According to HISS, Mg2NiO3(11-20) [P-3m1, no. 164] (4.5 Å thick) (remark: doubtful: the run may have ended in a false, metastable or unconverged electronic or spin state) has an ionization potential of 3.05 eV.
According to HSE06, Fe2GeO5(001) [Cmcm, no. 63] (14.2 Å thick) has an ionization potential of 7.88 eV.
According to HSE06, BaB6(311) [Pm-3m, no. 221] (5.1 Å thick) has an ionization potential of 3.14 eV.
According to HSE06, a (010)-oriented film of MgSiPAs (thickness ≈ 8 Å, indexed as {110} in the underlying tetragonal cell) has an ionization potential of 5.68 eV.